| crystal | space group | theory | remark | E<sub>f</sub> [eV/atom] |
|---|---|---|---|---|
| monoclinic Be<sub>2</sub>Sn<sub>2</sub>PAs<sub>3</sub> | C2, monoclinic | optB86b-vdW | doubtful: it includes the strain energy of another functional's geometry | -0.20 |
| monoclinic Fe-Co-Pt compound Fe<sub>2</sub>Co<sub>3</sub>Pt<sub>2</sub> | C2/m, monoclinic | GGA-PBEsol | - | -0.05 |
| rhombohedral aluminum phosphide (AlP<sub>3</sub>) | R-3m, rhombohedral | rev-vdW-DF2 | doubtful: it includes the strain energy of another functional's geometry | -0.26 |
| triclinic ordered In<sub>0.5</sub>Al<sub>0.5</sub>Se | P-1, triclinic | PET-OMat-S (machine-learned potential) | - | -0.69 |
| tetragonal Y<sub>5</sub>SiSe<sub>4</sub> | I4/m, tetragonal | r2SCAN+SOC | doubtful: it includes the strain energy of another functional's geometry | -1.90 |
| cubic calcium indium fluoride (CaInF<sub>6</sub>) | Fm-3m, cubic | HSE | doubtful: it includes the strain energy of another functional's geometry | -2.56 |
| cubic Ti-Ta-Fe-Co compound TiTaFeCo | F-43m, cubic | vdW-DF2 | doubtful: it includes the strain energy of another functional's geometry | -0.22 |
| tetragonal W-Co-Al compound WCo<sub>5</sub>Al<sub>4</sub> | P4/mmm, tetragonal | GGA-PBEsol | - | -0.49 |